ClPbSeTl (P4/nmm) / r2SCAN+rVV10 / total magnetic moment per atom 0.0 μB/atom
Hg3O2 (P-1) / rev-vdW-DF2 / total magnetic moment per atom 0.0 μB/atom
PdGe (P213) / r²SCAN / total magnetic moment per atom 0.0 μB/atom
HgKSb (P-6m2) / r2SCAN+rVV10 / total magnetic moment per atom 0.0 μB/atom